DFT results

compound	system	theory	remark	0 K dissociation energy [eV]
the gas-phase dissociation C2H5⁺ → C2H4 + H⁺	parent molecule: ethyl radical	ωB97M-V//ωB97X-D3(BJ)	not checked against measurements	6.99